Simulation summary

Ba2VSeS3 [P21] by PET-OMat-S (machine-learned potential) => ΔE_f -1.55 eV/atom
Al3InAsSb3 [P1, No. 1] by DSH => calculated maximum gap around the Fermi energy 1.010 eV, calculated HOMO-LUMO energy gap ΔE_HL 1.010 eV
RhPt2Cu8 [C2/m], (001) surface, 11.1 Å film by vdW-DF-C09 (remark: doubtful) => electron work function 4.70 eV
MoZrTi2C4 [R3m, No. 160], Vac_C⁰ defect (next to 3 Mo and 3 Zr), 32-atom supercell by DFT (PBEsol) (remark: doubtful: the average over energy may be far from the value at the Fermi level itself, and can even change the other way) => electronic density of states near the Fermi level (within about 0.4 eV) 0.286 states/eV per atom
Sr2Sb2O7 [Imma], neutral Sb vacancy (site 1 of 2), 44-atom cell by r2SCAN meta-GGA (remark: doubtful: two programs disagree under PBEsol) => largest atomic spin magnetic moment 0.928 μB
Ga7Te10 [R32], Au substituting for Ga (site 1 of 3), 1 in 14 by DFT-LDA (remark: doubtful) => total spin magnetic moment of the cell 0.000 μB
WAs2 (tungsten diarsenide) [C2/m, No. 12], Te_W defect, 1/12 substitution by DFT (PBEsol) => electronic density of states near the Fermi level (within about 0.4 eV) 0.415 states/eV per atom
Y6GaBi2 [P-62m], neutral Ga interstitial, 27-atom cell by r2SCAN+D3(BJ)-ATM => electronic density of states near the Fermi level (within about 0.4 eV) 0.973 states/eV per atom
La4NS3Cl3 [P63mc], Si substituting for N, 1 in 4 by DFT (PBEsol) => calculated maximum gap around the Fermi energy 1.163 eV, calculated HOMO-LUMO energy gap ΔE_HL 0.000 eV
A15 RhNb3, Sb_Rh defect, 1/8 substitution by DFT (PBEsol) => electronic density of states near the Fermi level (within about 0.4 eV) 0.916 states/eV per atom
Zn2OS [I-42d, No. 122] by HSE06 hybrid DFT => calculated minimum direct band gap 2.481 eV
MgRh3Zn2O8 [R-3m] by SCAN+rVV10 => electronic density of states near the Fermi level (within about 0.4 eV) 0.415 states/eV per atom
AlSc2N3 [P21/m, No. 11], (100) facet, film thickness 16.0 Å by r2SCAN+D3(BJ) => calculated VBM–CBM gap 0.00 eV
Sn3PtRu2Mg3 [P-62m, No. 189], (10-10) facet, film thickness 19.4 Å by BEEF-vdW (remark: doubtful) => electronic density of states near the Fermi level (within about 0.2 eV) 0.496 states/eV per atom
Sr2Ni6Sn [C2/m] by DFT (PBEsol) => shear sound speed (polycrystalline) 2.127 km/s, elastic Debye temperature θ_D 280.7 K
CsCl-type RuV, Sb_Ru defect, 1/16 substitution by r2SCAN meta-GGA => energy of substitution 1.74 eV
ZnCrSF5 [P1, No. 1], Cr_Zn⁰ defect (3-fold site), 32-atom supercell by r2SCAN meta-GGA => total spin magnetic moment of the cell 14 μB, largest atomic spin magnetic moment 2.602 μB
CuAs3O8 [C2/m, No. 12], Ge_As defect (6-fold site), 1/12 substitution by DFT (PBEsol) => total spin magnetic moment of the cell 1.074 μB, largest atomic spin magnetic moment 0.230 μB
AuPd2Y3Mg3, slab cut parallel to the (10-10) plane, approximately 13 Å thick, indexed in the ordered unit cell, with Sc on the outermost Y sites by DFT (PBEsol) => calculated VBM–CBM gap 0.00 eV
InIrY2 [P4/mmm, No. 123], Hg_In defect, 1/8 substitution by r2SCAN meta-GGA => electronic density of states near the Fermi level (within about 0.4 eV) 0.523 states/eV per atom
Al5Fe [I4/mcm, No. 140], Vac_Al⁰ defect (2-fold site), 24-atom supercell by DFT (PBEsol) => electronic density of states near the Fermi level (within about 0.4 eV) 0.626 states/eV per atom, spin polarization ratio near the Fermi energy -11.69 %, total spin magnetic moment of the cell 1.643 μB, largest atomic spin magnetic moment 0.616 μB
In2Al2PAsSb2 [Amm2, No. 38] by r2SCAN+rVV10 (remark: doubtful: it includes the strain energy of another functional's geometry) => ΔH_mix relative to Al4PAsSb2 (Amm2) and In4PAsSb2 (Amm2) 8.548 meV atom⁻¹
W3VSe8 [Pmm2, No. 25], Va_W⁰ defect (site 3 of 3), supercell size: 24 atoms, reference: pure elements by SCAN+rVV10 (remark: doubtful: the cells may be in different spin or electronic states, so their differences needn't come from the stated change) => E_f 4.70 eV
Nb12TaSb3 [Pmmm, No. 47], Ti_Nb defect (site 3 of 5), 8.33% Ti-doped by vdW-DF-cx => electronic density of states near the Fermi level (within about 0.4 eV) 0.862 states/eV per atom